1. Al(CH3)3F on Al3Ta(110) with Al termination and an C precoverage of 8.6 per nm², slab cell with a surface area of 1.4 nm²: rev-vdW-DF2 (remark: the surface itself rearranges; the layer rearranges into a lower form than its reference; the layer has a lower arrangement that the search missed; may include a further rebuilding of the surface) work function change on adsorption -0.40 eV, highest harmonic wavenumber of the adsorbate 3050 cm-1
2. (benzene)(1,3-cyclohexadiene)ruthenium adsorbed on bare β-Mo2N(001), not dissociated, surface concentration 0.69E14 cm-2: r²SCAN+rVV10 (remark: partly dissociated, with a bond stretched by over 18%; the surface is metastable, as it has a lower form) work function change on adsorption -0.38 eV